Computed values

Within r2SCAN, CaSn4 (No. 74) is found to have a spectral width of the indefinite-permittivity range of 0.00 eV and an average interband contribution to Im(ε) in the 800–2500 nm range of 72.